Task: estimate the r2SCAN+U result for O$_7$Sc$_3$W [#20].
Answer: density ρ 5.69 g cm⁻³ and energy relative to competing phases 76 meV atom⁻¹

Q: What does r2SCAN's bands fitted to HSE06's (with spin-orbit coupling) give for Cu2SiS3 [Cmc21]?
A: The band-gap energy of the bands employed, from HSE06 with spin-orbit coupling (SOC) is 2.37 eV.

Q: What does DFT-HSE06 give for KHoW [#15]?
A: The static ε$_r$ is 13.

Q: What does r2SCAN with independent particles and HSE06's gap, at long wavelengths give for La$_4$O$_{12}$Ti$_3$ [#148]?
A: The Δn(ω→0) in the IPA is 0.119 and the zero-frequency IPA refractive index n(0) is 2.24.

Task: estimate the DFT-r2SCAN result for In$_2$Sc$_2$Se [#166].
Answer: density ρ 5.52 g cm⁻³, energy relative to competing phases 161 meV atom⁻¹, cohesive energy per atom 3.93 eV per atom and Fermi-level density of states 0.63 per eV per atom

Task: estimate the DFT-r2SCAN result for the (211) surface of YC [Fm-3m].
Answer: surface energy σ 2.1 J/m2

Task: estimate the DFT-r2SCAN result for the O$_8$Pb$_3$Sn(001) surface [#71].
Answer: surface energy σ 0.9 J/m2

Task: estimate the DFT-r2SCAN result for Mg3ZnO4 [Cm].
Answer: electronic contribution to the dielectric constant 3.09

Q: What does DFT-r2SCAN give for the Cu$_3$S$_2$Te(001) surface [#12]?
A: The E$_{vac}$ − E$_F$ is 5.7 eV.

Task: estimate the DFT-r2SCAN result for NSc$_6$Zr$_2$ [#15].
Answer: bulk modulus 75 GPa

Task: estimate the r2SCAN, for one domain at 0 K result for Al$_2$GeS [#122].
Answer: magnitude of d$_{33}$ along [001] 0.0 pC/N

Q: What does r2SCAN+D4 give for Se$_6$Si$_5$ [#166] (spin polarisation off)?
A: The density ρ is 3.72 g cm⁻³.